Computed values

With CCSD(T)//PBE0-D3(BJ), we obtain for the gas-phase reaction BCl3(AsH3) → BCl3 + AsH3 a bond dissociation enthalpy at 298 K of -6.5 kJ/mol.